The (11-1) surface of monoclinic CuGe2As3 [Cc, No. 9] was studied in GGA-PBEsol, where its surface energy per unit area equals 0.7 J m⁻². Within r²SCAN+rVV10, the (102) surface of PbSe3 [P21/m] is found to have a surface energy per unit area of 0.2 J m⁻². Within r²SCAN, the (01-18) surface of rhombohedral TaNb2C2 [R-3m, No. 166] is found to have a surface energy per unit area of 2.4 J m⁻². Within r²SCAN+rVV10, the (331) surface of sphalerite-type cadmium(II) telluride (remark: may be polar) is found to have a surface energy per unit area of 0.5 J m⁻². The (10-10) surface of hexagonal zinc(II) sulfide [P6_222, No. 180] was studied in r²SCAN+rVV10, where its surface energy per unit area equals 0.7 J m⁻². The (103) surface of Aurivillius-phase barium bismuth tantalate [I4/mmm, No. 139] was studied in r²SCAN, where its surface energy per unit area equals 1.0 J m⁻². Within r²SCAN+rVV10, the (331) surface of lanthanum hafnium oxide pyrochlore is found to have a surface energy per unit area of 1.5 J m⁻². Within r²SCAN+rVV10, the (01-12) surface of rhombohedral ZnInAsTe [R3m, No. 160] (remark: may be polar) is found to have a surface energy per unit area of 0.8 J m⁻². Within r²SCAN, the (130) surface of Th2Au3Al4Si2 [Cmmm] is found to have a surface energy per unit area of 1.4 J m⁻². The (13-3) surface of monoclinic Zn3Se2S [Cc, No. 9] was studied in r²SCAN+rVV10, where its surface energy per unit area equals 0.6 J m⁻². The (111) surface of orthorhombic CuPtO2 [Pmna, No. 53] was studied in r²SCAN, where its surface energy per unit area equals 1.2 J m⁻². Within r²SCAN+rVV10, the (101) surface of orthorhombic KGaSb4 [Pnma, No. 62] is found to have a surface energy per unit area of 0.6 J m⁻².